DFT results

| Compound | Space group | System | Functional | DOS within ~0.4 eV of E_F [states/eV per atom] |
|---|---|---|---|---|
| Ca3Pt6PdB2 | C2/m | neutral Pt vacancy (12-fold site), 36-atom cell | r2SCAN-L | 0.276 |